First-principles data

* In₅GaTe₂Se₄, 2D sheet: AM05 ionisation energy 5.5 eV
* Ag₄Al (space group No. 166): DFT (r2SCAN) mean density of states in a window of roughly ±0.2 eV centred on E_F 0.270 states/eV per atom
* beta-silicon nitride: LAK calculated largest energy gap near the Fermi level 5.335 eV, calculated E_gap (HOMO-LUMO) 5.335 eV [measured: Si3N4 (amorphous): band gap 5.0 eV (stoichiometric)]
* ZrVN2 (space group P-3m1), neutral C interstitial, under -4.5% of biaxial strain in the (0001) plane (on the ordered crystal's own axes), 36-atom cell: DFT-PBEsol mean density of states in a window of roughly ±0.4 eV centred on E_F 0.483 states/eV per atom